According to rev-vdW-DF2, the elementary step CFO* + * → CF* + O* on Pt(111) has a length of the breaking O-C bond in the transition state of 1.88 angstrom, a transition-state imaginary-mode wavenumber with immobile slab atoms, sign dropped of 502 cm^-1, a Bader charge on the adsorbate in the transition state (net) of -0.65 e and a ZPE correction to E$_a$,fwd of -0.07 eV.